DFT results

amorphous Ga-Zn mixed oxide with a molar Ga-to-Zn ratio of 2:1, O atom (neighbours Ga at 1.90 Å (which has 4 O), Ga at 1.93 Å (5 O), Zn at 2.05 Å (6 O), Zn at 2.12 Å (4 O)), quenched structure 1, no defects, broadening of 1 eV, energy axis shifted so the ZnO peak matches experiment | r²SCAN with a full core hole (remark: such values missed their lab check; a learned potential made the glass) | onset of the O K-edge absorption (where the cross-section reaches 0.25 Mb): 532.84 eV | centroid of the O K-edge absorption (over 528 to 548 eV): 538.87 eV | peak energy of the O K-edge absorption (1st of 5 peaks): 534.7 eV | peak energy of the O K-edge absorption (2nd of 5 peaks): 537.0 eV | peak energy of the O K-edge absorption (3rd of 5 peaks): 539.4 eV | peak energy of the O K-edge absorption (4th of 5 peaks): 542.1 eV